First-principles data

CsRbK2OCl2 [I4mm] by r2SCAN+rVV10 shifted to the HSE06 gap -> static refractive index n(0) 1.61, electronic dielectric constant 2.58, n(589 nm) 1.65, double refraction at long wavelengths 0.087, birefringence (λ = 589 nm) 0.116, direct absorption edge (α = 1 μm⁻¹) 2.67 eV
KIF2 [R-3m] by r2SCAN shifted to the HSE06 gap with spin–orbit coupling -> static refractive index n(0) 1.60, electronic dielectric constant 2.56, n(589 nm) 1.62, double refraction at long wavelengths 0.243, birefringence (λ = 589 nm) 0.261, Abbe coefficient 34